LAK on r2SCAN geometries gives an O atom (bonded to 3 In and 1 Zn; 2.72 Å from the defect) at an O vacancy holding two H (charge +2; as one H on metal and a hydroxyl; the missing O was bonded to 3 In and 1 Ga; nearest metals In at 2.1 Å, In at 2.2 Å, Ga at 2.3 Å, In at 2.4 Å and Ga at 3.4 Å) in InGaZnO4 (amorphous) (remark: such values missed their lab check; a learned potential made the glass) a ¹⁷O NMR quadrupolar coupling parameter C_Q of 4.32 MHz.